Calculated properties

According to rMS-RPBEl, the (010) surface of Ga$_{3}$Al$_{2}$NP$_{4}$ in Cm (7.5 Å thick film) (remark: doubtful: it includes the strain energy of another functional's geometry) has a surface energy per unit area of 0.68 J m-2.